Crystal  Space group  Case  Theory  Remark  Electron affinity [eV]  observed
LuCsS₂  P6₃/mmc, no. 194  (112̄0) surface, slab thickness = 9.9 Å  DFT-LDA  -  2.20  -
SiSn  P6₃mc, no. 186  (112̄0) surface, 8.5 Å thick hydrogen-passivated film  DFT (r2SCAN)  -  3.15  -
MgBr₂  -  isolated sheet  rSCAN  -  2.87  -
matlockite PbFCl  P4/nmm  (100) surface, 10.0 Å film  HSE06@PBE  -  2.46  -
rhombohedral Sb₂Se₃  -  isolated sheet, 2L  hybrid DFT (HSE06)  doubtful: the step to a band edge, which was taken from another method's bands, may not hold here  4.84  Sb2Se3 (Pnma): electron affinity 4.15 eV
AlInPAs  R3m, no. 160  (112̄0) surface, slab thickness = 8.2 Å  LAK  -  3.78  -
GaIn₂As₂Sb  Imm2, no. 44  (0 1 0) surface, slab thickness = 13.1 Å  DFT (PBEsol)  -  4.18  -
Ga₅PAs₄  R3m, no. 160  (112̄0) surface, slab thickness = 4.0 Å  DFT-LDA  -  3.85  -
Al₃PAs₂  Cc, no. 9  (0 1 0) surface, slab thickness = 6.0 Å  DFT (PBE)  -  5.26  -
InN  -  (101̄0) surface, slab thickness = 9.2 Å  r²SCAN+D3(BJ)-ATM  -  4.74  InN (P63mc): electron affinity 5.8 eV
4H-GaSe  -  isolated sheet, 4L  PBE+D3(BJ)  -  4.11  GaSe (phase not stated): electron affinity 3.35 eV
double perovskite RuLa₂LiO₆  -  (0 1 0) surface, slab thickness = 5.8 Å  DFT (PBE)  not the ground state  4.18  -